cubic Y2O3 [Ia-3], vacancy of O next to a vacancy of Y, charge -2, spin 1/2, on the Y site with 6 O at a mean 2.28 Å, about C1 symmetry, nucleus: Y with 5 O at 2.20 to 2.35 Å, with the most spin / r2SCAN on HSE06 geometries / integrated spin magnetization in the atom's Voronoi volume 0.281 electrons
monoclinic HfO2, yttrium substituting for hafnium adjacent to a copper interstitial (Y_Hf–Cu_i), lowest formation energy configuration for each q / r2SCAN (remark: not checked against measurements) / relaxation volume (charge state +1, electron reservoir at the VBM) 13.8 Å³ / charge-state +1 relaxation volume, Fermi level pinned to the conduction band edge 14.6 Å³